Q: What does rev-vdW-DF2 give for AlH2(Me-amd) adsorbed on Al/Ni-terminated NiAl(110) (Me-amd: N,N'-dimethylacetamidinate) (remark: this method missed its lab check on binding energies)?
A: The harmonic free energy of adsorption at 10 Pa (200 °C) is -0.81 eV, the harmonic free energy of adsorption at 10 Pa (300 °C) is -0.54 eV and the harmonic free energy of adsorption at 10 Pa (400 °C) is -0.27 eV.

Task: estimate the r2SCAN+rVV10//rev-vdW-DF2 result for the adsorption system BH2OC(CH3)(CHC(CH3)(O)) on molybdenum (321) (remark: the same calculation in rev-vdW-DF2 missed its lab check on binding energies).
Answer: harmonic free energy of adsorption at 10 Pa (200 °C) -2.69 eV, harmonic free energy of adsorption at 10 Pa (300 °C) -2.38 eV and harmonic free energy of adsorption at 10 Pa (400 °C) -2.08 eV

Task: estimate the RPBE//rev-vdW-DF2 result for TaF3 on Al-terminated Al3Ta(110) (remark: the same calculation in rev-vdW-DF2 missed its lab check on binding energies).
Answer: harmonic free energy of adsorption at 10 Pa (200 °C) -1.02 eV, harmonic free energy of adsorption at 10 Pa (300 °C) -0.75 eV and harmonic free energy of adsorption at 10 Pa (400 °C) -0.48 eV

Task: estimate the rev-vdW-DF2 result for RhF6 adsorbed on Si-terminated MnP-type RhSi(011) (axes b < a < c) (remark: this method missed its lab check on binding energies).
Answer: harmonic free energy of adsorption at 10 Pa (200 °C) -5.09 eV, harmonic free energy of adsorption at 10 Pa (300 °C) -4.86 eV and harmonic free energy of adsorption at 10 Pa (400 °C) -4.62 eV

Task: estimate the optB88-vdW//rev-vdW-DF2 result for HCN adsorbed on Si-terminated ZrSi2(021) (axes c < a < b) (remark: the same calculation in rev-vdW-DF2 missed its lab check on binding energies).
Answer: harmonic free energy of adsorption at 10 Pa (200 °C) -0.52 eV, harmonic free energy of adsorption at 10 Pa (300 °C) -0.26 eV and harmonic free energy of adsorption at 10 Pa (400 °C) 0.00 eV

Task: estimate the RPBE//rev-vdW-DF2 result for CH3CCH on Si-terminated CoSi2(111) (remark: the same calculation in rev-vdW-DF2 missed its lab check on binding energies).
Answer: harmonic free energy of adsorption at 10 Pa (200 °C) -0.14 eV, harmonic free energy of adsorption at 10 Pa (300 °C) 0.14 eV and harmonic free energy of adsorption at 10 Pa (400 °C) 0.41 eV

Task: estimate the optB88-vdW//rev-vdW-DF2 result for CHICO adsorbed on Ru(0001) (remark: the same calculation in rev-vdW-DF2 missed its lab check on binding energies; some starts fell apart, so it may be short-lived).
Answer: harmonic free energy of adsorption at 10 Pa (200 °C) -1.73 eV, harmonic free energy of adsorption at 10 Pa (300 °C) -1.43 eV and harmonic free energy of adsorption at 10 Pa (400 °C) -1.14 eV

Q: What does optB88-vdW//rev-vdW-DF2 give for adsorbed C6H6 on Ir(211) (remark: the same calculation in rev-vdW-DF2 missed its lab check on binding energies)?
A: The harmonic free energy of adsorption at 10 Pa (200 °C) is -1.15 eV, the harmonic free energy of adsorption at 10 Pa (300 °C) is -0.88 eV and the harmonic free energy of adsorption at 10 Pa (400 °C) is -0.61 eV.

Task: estimate the optB88-vdW//rev-vdW-DF2 result for the adsorption system SiH3OC(CH3)(CHC(CH3)(O)) on rhodium (111) (remark: the same calculation in rev-vdW-DF2 missed its lab check on binding energies; a lower, chelated state may have been missed; some starts fell apart, so it may be short-lived).
Answer: harmonic free energy of adsorption at 10 Pa (200 °C) -0.44 eV, harmonic free energy of adsorption at 10 Pa (300 °C) -0.14 eV and harmonic free energy of adsorption at 10 Pa (400 °C) 0.15 eV

Task: estimate the optB88-vdW//rev-vdW-DF2 result for the CO2 adsorbate on the Si termination of hexagonal MoSi2(10-11) (remark: the same calculation in rev-vdW-DF2 missed its lab check on binding energies).
Answer: harmonic free energy of adsorption at 10 Pa (200 °C) 0.62 eV, harmonic free energy of adsorption at 10 Pa (300 °C) 0.88 eV and harmonic free energy of adsorption at 10 Pa (400 °C) 1.13 eV

Task: estimate the RPBE//rev-vdW-DF2 result for adsorbed Al(CH3CH(CH2)CH3)F2 on γ-TiAl(110) with Al termination (remark: the same calculation in rev-vdW-DF2 missed its lab check on binding energies).
Answer: harmonic free energy of adsorption at 10 Pa (200 °C) 0.23 eV, harmonic free energy of adsorption at 10 Pa (300 °C) 0.51 eV and harmonic free energy of adsorption at 10 Pa (400 °C) 0.79 eV

Q: What does optB88-vdW//rev-vdW-DF2 give for the Si-terminated C49-TiSi2(021) slab (cell edges a < c < b) with adsorbed SiI3N(CH3)2 (remark: the same calculation in rev-vdW-DF2 missed its lab check on binding energies; some starts fell apart, so it may be short-lived)?
A: The harmonic free energy of adsorption at 10 Pa (200 °C) is 0.50 eV, the harmonic free energy of adsorption at 10 Pa (300 °C) is 0.79 eV and the harmonic free energy of adsorption at 10 Pa (400 °C) is 1.09 eV.

Q: What does rev-vdW-DF2 give for adsorbed CH3NH2 on Ni(111) (remark: this method missed its lab check on binding energies)?
A: The harmonic free energy of adsorption at 10 Pa (200 °C) is 0.10 eV, the harmonic free energy of adsorption at 10 Pa (300 °C) is 0.35 eV and the harmonic free energy of adsorption at 10 Pa (400 °C) is 0.59 eV.

Task: estimate the rev-vdW-DF2 result for H2 adsorbed on Sc/Si-terminated ScSi(010) (axes c < a < b) (remark: this method missed its lab check on binding energies).
Answer: harmonic free energy of adsorption at 10 Pa (200 °C) 0.67 eV, harmonic free energy of adsorption at 10 Pa (300 °C) 0.84 eV and harmonic free energy of adsorption at 10 Pa (400 °C) 1.01 eV

Task: estimate the optB88-vdW//rev-vdW-DF2 result for atomic F adsorbed on W(110) (remark: the same calculation in rev-vdW-DF2 missed its lab check on binding energies).
Answer: harmonic free energy of adsorption at 10 Pa (200 °C) -4.06 eV, harmonic free energy of adsorption at 10 Pa (300 °C) -3.85 eV and harmonic free energy of adsorption at 10 Pa (400 °C) -3.65 eV

Q: What does optB88-vdW//rev-vdW-DF2 give for Al(CH3CH(CH2)CH3)2I adsorbed on Al-terminated θ-CuAl2(001) (remark: the same calculation in rev-vdW-DF2 missed its lab check on binding energies)?
A: The harmonic free energy of adsorption at 10 Pa (200 °C) is -0.40 eV, the harmonic free energy of adsorption at 10 Pa (300 °C) is -0.11 eV and the harmonic free energy of adsorption at 10 Pa (400 °C) is 0.18 eV.